| crystal | space group | system | functional | remark | average phonon-defect scattering rate at 2 THz due to the mass difference only [ns⁻¹] | average phonon-defect scattering rate at 3 THz due to the mass difference only [ns⁻¹] | average phonon-defect scattering rate at 4 THz due to the mass difference only [ns⁻¹] | average phonon-defect scattering rate at 6 THz due to the mass difference only [ns⁻¹] | average phonon-defect scattering rate at 8 THz due to the mass difference only [ns⁻¹] | average phonon-defect scattering rate at 12 THz due to the mass difference only [ns⁻¹] |
|---|---|---|---|---|---|---|---|---|---|---|
| 4H-SiC | P63mc | Mn substituting for Si (Mn(Si)), 4H, Si(k) site, charge state +1, 2 unpaired electrons, free-carrier scattering neglected, defect concentration 1 × 10²⁰ cm⁻³ | PBEsol (partly with r2SCAN force constants) + T-matrix and Boltzmann transport | the same calculation in r2SCAN missed its lab check on dopants that give free carriers; leaves out scattering by the defect's spin or reorientation; from a small supercell, whose images affect the defect strongly | 0.082 | 0.48 | 1.9 | 25 | 83 | 39 |